Simulation summary

Q: What does transition-state theory on optB88-vdW//r2SCAN+rVV10 give for aniline adsorbed on α-cristobalite SiO2(101) with 4.9 single silanols per nm² (1.63 nm² cell, gas at 10 Pa) (remark: not checked against measurements)?
A: The log10(θ) at adsorption-desorption equilibrium for the intact molecule, 250 °C, reactions ignored is -5.1.